{"formula": "Ti4MoFe3", "sg": "P4/mmm", "xc": "DFT-r2SCAN", "states at the Fermi level [per eV per atom]": 0.50}
{"formula": "Zr3CN2", "sg": "P-3m1", "xc": "DFT-r2SCAN", "states at the Fermi level [per eV per atom]": 0.30}
{"formula": "Li3Rh2Al4", "sg": "P-3m1", "xc": "DFT-r2SCAN", "states at the Fermi level [per eV per atom]": 0.37}
{"formula": "ScAg5Zn2", "sg": "Amm2", "xc": "DFT-r2SCAN", "states at the Fermi level [per eV per atom]": 0.68}
{"formula": "Pt2TaAl", "sg": "P4/mmm", "xc": "DFT-r2SCAN", "states at the Fermi level [per eV per atom]": 0.58}
{"formula": "Zr10Bi3Sb3", "sg": "P-62m", "xc": "DFT-r2SCAN", "states at the Fermi level [per eV per atom]": 0.79}
{"formula": "SrCaPd2Al4", "sg": "Amm2", "xc": "DFT-r2SCAN", "states at the Fermi level [per eV per atom]": 0.41}
{"formula": "LaPdGe3", "sg": "P2/m", "xc": "DFT-r2SCAN", "states at the Fermi level [per eV per atom]": 0.32}
{"formula": "TiNi4Pt3", "sg": "I4/mmm", "xc": "DFT-r2SCAN", "states at the Fermi level [per eV per atom]": 0.64}
{"formula": "Y4ScMg5", "sg": "P4/mmm", "xc": "DFT-r2SCAN", "states at the Fermi level [per eV per atom]": 0.94}
{"formula": "Sr2CaN", "sg": "Immm", "xc": "r2SCAN+rVV10", "states at the Fermi level [per eV per atom]": 0.53}
{"formula": "La3Ge7", "sg": "Cmmm", "xc": "DFT-r2SCAN", "states at the Fermi level [per eV per atom]": 0.46}